Simulation summary

Q: What does GGA-PBEsol give for the (010) facet of orthorhombic Mg₂Au₃Ag₃ in No. 71 (9.6 Å film)?
A: The surface formation energy is 0.89 J/m².

Task: estimate the HSE result for the (110) facet of cubic TiVWMn in No. 216 (6.4 Å film).
Answer: electron work function 4.72 eV